Calculated properties

Calculations on a C atom (in C12H33HfN4; bonded to 2 H, N and C; C-N 1.45 Å, C-C 1.53 Å; one of 3 alike) of reacted Hf(NEtMe)4 (turned into C12H33HfN4 (with H from the slab, on O)) on α-quartz SiO2(0001) with 9.7 geminal silanols per nm² (coverage 0.70 per nm²) with PBEsol ΔSCF on r2SCAN+rVV10 geometries (remark: not checked against measurements; other products may be lower) yield a C 1s XPS peak shift in binding energy, referenced to C with bonds to 2 H, N and C in Hf(NEtMe)4 vapour of -0.18 eV.

With HSE06 ΔSCF on r2SCAN+rVV10 geometries, we obtain for a C atom (in C6H6N; bonded to H and 2 C, and to Si of the surface) of reacted aniline (split into C6H6N (on Si) and H (on N)) on bare (10-10) face of beta-Si3N4 (surface coverage 0.76 nm⁻²) (remark: not checked against measurements; other products may be lower; less sure, as electrons probably drifted into a level that the hole pulls down) a core-level C 1s binding-energy shift (relative to C bonded to H and 2 C in gaseous aniline, C-C 1.39 to 1.40 Å) of 1.69 eV.

With HSE06 ΔSCF on r2SCAN+rVV10 geometries, we obtain for a C atom (in C4H12NSi; bonded to 2 H, N and C; C-N 1.48 Å, C-C 1.52 Å) of the adsorbed product of the step O-H* + SiH2(NEt2)2 → O-SiH2(NEt2)* + HNEt2 on hydroxylated monoclinic HfO2(-111) slab carrying 2.3 terminal OH groups, 2.3 bridging OH groups and 2.3 H2O molecules per square nanometer of surface (surface coverage 0.76 nm⁻²) (remark: not checked against measurements; the product may have lower forms) a C 1s XPS binding-energy shift from gaseous BDEAS C bonded to 2 H, N and C of -0.40 eV.

Calculations on a C atom (in C3H9Si; bonded to 3 H and Si; one of 3 alike) of reacted SiMe3F (split into C3H9Si (on O) and F (on Zr)) on bare monoclinic ZrO2(-111) (coverage 0.75 per nm²) with PBEsol ΔSCF on r2SCAN+rVV10 geometries (remark: not checked against measurements; other products may be lower) yield a core-level C 1s binding-energy shift (relative to C bonded to 3 H and Si in gaseous SiMe3F) of -0.98 eV.